First-principles data

Compound	Space group	Theory	Remark	net spin moment [μB/atom]
LiZn$_8$Al$_{21}$Te$_{40}$	P$\bar{4}$, no. 81	DFT-HSE06	-	0.00
CoTa3S6	P6322	DFT-r2SCAN	the magnetic order is undecided	0.00